* V_O near the a-Al2O3/β-Ga2O3(-201) interface, layer: amorphous Al2O3, distance from interface 2: 2.6 Å, bonded atoms: 3 Al: TASK (remark: one site in one model; shallow levels aren't counted; includes a wider rearrangement of the stack; a lower structure may be missing) stable charge with the Fermi level at the VBM of β-Ga2O3 2 e, stable charge with the Fermi level at the CBM of β-Ga2O3 0.00 e